Simulation summary

When Bi2Ga4O9 (Pbam) is calculated with G0W0@r2SCAN (with r2SCAN's spin-orbit coupling added), the computed least direct gap by G0W0 with spin-orbit coupling is 4.68 eV and the computed excess of the least direct gap over the band gap by G0W0 with spin-orbit coupling is 0.02 eV. We ran r2SCAN+rVV10 on MnSb (10-11) grown on MgTe (10-10) (remark: this method failed a lab check: work of separation) and found that its work of separation is 0.768 J/m². When P63/mmc Ti(0001) on Fm-3m SrS(100), fit 2 is calculated with r2SCAN+rVV10 (remark: this method failed a lab check: work of separation), the work of separation is 1.15 J/m². When Ta2Te3 (20-1) on CdBr2 (0001) [4H polytype] is calculated with r2SCAN+rVV10 with HSE06 band edges (remark: this method failed a lab check: a barrier's change between two metals on one substrate), the electron barrier is 0.858 eV and the hole barrier is 3.03 eV. When hexagonal GaN (10-10) deposited on ScAlN2 (010) [wurtzite (10-10)] is calculated with r2SCAN+rVV10 with HSE06 band edges, the valence offset (film less substrate) is 0.444 eV and the conduction offset (film less substrate) is -0.566 eV. We ran a dielectric-dependent hybrid + SOC on the junction between β-In0.25Al0.75GaO3 and β-Ga0.5Al1.5O3, coherently strained to (001)-oriented β-Al1.25In0.25Ga0.5O3 and found that its electron barrier from the first layer into the second is 0.903 eV, its computed first layer's gap is 5.58 eV and its computed second layer's gap is 6.75 eV. We ran r2SCAN+rVV10 with HSE06 band edges on Hf (0001) in contact with Sr-terminated orthorhombic perovskite-type SrHfO3 (010) and found that its electron barrier is 1.21 eV. When α-NaFeO2-type HfSrN2 is calculated with r2SCAN, the magnetic moment is 0.00 μB per atom. When SnTi6O (P63/m) is calculated with r2SCAN (remark: the magnetic order is undecided), the lead of parallel spins over the best other order is -7 meV per magnetic atom. When Li2S (110) deposited on Bi2GeO5 (100) is calculated with r2SCAN+rVV10 with HSE06 band edges, the valence offset (film less substrate) is 1.39 eV and the conduction offset (film less substrate) is 2.18 eV. When GaTa2Hf4C5 (P63/mmc) is calculated with r2SCAN, the shear modulus is 171 GPa and the Young's modulus is 410 GPa. When the junction between AgNbO3 and SrHf0.25Zr0.75O3, coherently strained to (001)-oriented NdScO3 is calculated with a dielectric-dependent hybrid + SOC, the hole barrier from the first layer into the second is 1.33 eV, the computed first layer's gap is 2.22 eV and the computed second layer's gap is 5.97 eV.